Within harmonic transition-state theory on rev-vdW-DF2, the reaction Al(CH3)2* + MoO2Cl2* → Al(CH3)2Cl* + MoO2Cl* on Mo(321) (remark: this method missed its lab check on barriers; the barrier may be too low, as DFT didn't follow the whole path; a much lower path may exist) is found to have a common logarithm of the rate constant of the forward reaction in s⁻¹ per site, at 200 °C and unit coverages of -8.4, a common logarithm of the rate constant of the forward reaction in s⁻¹ per site, at 300 °C and unit coverages of -4.7, a common logarithm of the rate constant of the forward reaction in s⁻¹ per site, at 400 °C and unit coverages of -2.1 and a log10 of the reverse rate coefficient in s⁻¹ per surface site at 300 °C, for unit coverages of the reacting species of -3.8.
A surface Ru atom (bonded to 9 Ru, and to Si of the adsorbate; level with the adsorbate-free surface's top heavy atom; one of 2 alike) beside intact adsorbed SiH2 on bare Ru(0001) (coverage 0.99 per nm²) was studied in RPBE ΔSCF on r2SCAN+rVV10 geometries (remark: its lab check passed, but had no case like this; partly dissociated, with a bond stretched by over 18%; at best metastable, as a reacted form is lower), where its Ru 3d5/2 BE (vs. EF, one-point calibration to experiment) equals 279.60 eV and its Ru 3d5/2 CLS relative to the substrate component equals -0.39 eV.
monoclinic (P21/c) Hf0.5Zr0.5O2 with Ga on 6.25% of the cation sites and compensating vacancies on 1.56% of the O sites (clamped to the polar phase's (001) plane at -2% biaxial strain, in its own lowest orientation, one quasi-random Hf15Zr15Ga2O63 cell) was studied in r2SCAN+rVV10, where its effective number of nearest neighbors of Ga equals 5.3, its average bond distance of Ga to its bonded neighbors equals 1.984 Å, its effective number of nearest neighbors of Hf equals 6.6, its average bond distance of Hf to its bonded neighbors equals 2.108 Å, its effective number of nearest neighbors of Zr equals 6.5 and its average bond distance of Zr to its bonded neighbors equals 2.115 Å.
CaAuIn [Pnma, #62] (r2SCAN structure, axes b < a < c) was studied in LAK + Boltzmann transport with a constant mean free path (remark: the same calculation in r2SCAN missed its lab check), where its 1/(e·abs(mean RH)) at 295 K equals 2.23 ×10²² cm⁻³ and its Hall mobility at 295 K divided by the mean free path in nm equals 1.26 cm²/(V s).
Within LC-ωPBE-D3(BJ)/SMD//B3LYP-D4, the aqueous oxidation of the Si-H bond of Si(SiH3)(SnH3)(OH)-H (a cluster model of SiGeSn) by HO2⁻ (3 further explicit waters, etchant at 1 mol/L, multistep oxidation) (remark: this method missed its lab check; the change with temperature is unreliable) is found to have a log10 of the Eyring rate constant per bond (s⁻¹) at 80 °C and 1 M etchant of -1.7.
Within HSE06, interstitial hydrogen in amorphous indium gallium zinc oxide (In:Ga:Zn = 1:1:4) (156-atom sample no. 2, Fermi level at the conduction band minimum, against ½H2) (remark: a learned potential made the glass; not checked against measurements) is found to have a formation energy at the most stable site in charge state +1 of -1.25 eV and a lowest formation energy over sites at charge -1, considering only hydride configurations at -1 of 0.76 eV.
The point defect As_Ga in monoclinic gallia (octahedral Ga site, neutral, 1e20 defects/cm³) was studied in r2SCAN + T-matrix and Boltzmann transport (remark: this method missed its lab check; the longest shear waves are probably too slow), where its mean phonon-defect scattering rate at 1 THz (force-constant perturbation only) equals 0.14 ns⁻¹.
Within r2SCAN+rVV10, P21/c-Hf0.5Zr0.5O2 (clamped to the polar phase's (101) plane at -1% biaxial strain, in its own lowest orientation, one quasi-random Hf16Zr16O64 cell) (remark: not checked against measurements; the monoclinic phase is strongly distorted) is found to have a mean static dielectric constant at fixed strain of 42.9, a static permittivity normal to the film (at fixed strain, with its long axis at about 45° to the film's normal, its twofold axis in the film's plane and the normal within its acute angle) of 32.0, an average high-frequency dielectric constant ε∞ of 4.70, a minimum principal value of the static relative permittivity tensor at fixed strain of 16.5, a middle principal static relative permittivity at fixed strain of 27.1 and a largest principal static dielectric constant at fixed strain of 85.0.
Zr2CuGe4 [Cmcm] (r2SCAN structure, axes c < a < b) was studied in PBEsol + Boltzmann transport with a constant relaxation time (remark: the same calculation in r2SCAN missed its lab check on Hall coefficients for a constant mean free path; so anisotropic that a polycrystal's value can lie far from the mean), where its ordinary Hall coefficient for B ∥ a and ωcτ ≪ 1 at 295 K (RH < 0 for electrons) equals 10.0 ×10⁻¹⁰ m³/C, its ordinary low-field Hall coefficient RH for B ∥ b at 295 K (negative for electrons) equals 1.13 ×10⁻¹⁰ m³/C, its ordinary Hall resistivity per unit field ρH/B at 295 K for weak B along c (negative for electron-like conduction) equals 10.2 ×10⁻¹⁰ m³/C and its directional mean of the ordinary Hall coefficient for ωcτ ≪ 1 at 295 K (RH < 0 for electrons) equals 7.12 ×10⁻¹⁰ m³/C.
Within a mean-field microkinetic model on r2SCAN+rVV10//rev-vdW-DF2 (worse than guessing on published processes), thermal ALD of NiSi2 on Si-terminated NiSi2(111) from Ni(iPr-dad)2, then SiHCl3, then H2 (doses: 10 Pa for 2 s then 100 Pa for 10 s then 100 Pa for 10 s, with 5 s purges, iPr-dad: 1,4-diisopropyl-1,4-diazabutadiene) (remark: this model missed its lab check; growth from the precursor alone may be false; the model has no sink for the precursor's carbon, so any that stays limits growth; some by-products' volatility is assumed; saturation is unsure, as dense layers rebuild the surface; no growth of NiSi2, with solid Si3N4 favoured; that may be false, as this functional puts deposition too far uphill; not yet steady) is found to have a net Ni loading per cycle at T = 200 °C of 0.00 atoms/nm² and a net Si loading per cycle at T = 200 °C of 0.00 atoms/nm².
Within scalar-relativistic PBE0, an isolated pair of neutral As and Te atoms (lowest electronic state found, spin-unrestricted) (remark: unlike r2SCAN's) is found to have a net number of unpaired spins at a separation of 0.7 Å of 1.
Within r2SCAN+rVV10, a free-standing (011) film of 12 cation layers cut from polar orthorhombic (Pca21) ZrO2 (polar axis c, 1×2 cell, with 1 × (O²⁻ added on the positive face and O²⁻ taken off on the negative face) per 76 Å² cell) (remark: not checked against measurements) is found to have an interlayer separation Δz between cation planes 7 and 8 (plane 1 at the positive polar surface) of 1.784 Å, an interlayer separation Δz between cation planes 8 and 9 (plane 1 at the positive polar surface) of 1.808 Å, an interlayer separation Δz between cation planes 9 and 10 (plane 1 at the positive polar surface) of 1.770 Å, an interlayer separation Δz between cation planes 10 and 11 (plane 1 at the positive polar surface) of 1.884 Å and an interlayer separation Δz between cation planes 11 and 12 (plane 1 at the positive polar surface) of 1.619 Å.